Computed values

Within r2SCAN+D3(BJ), C7H3F2P (P21/m) is found to have a formation energy of -0.2 eV per atom.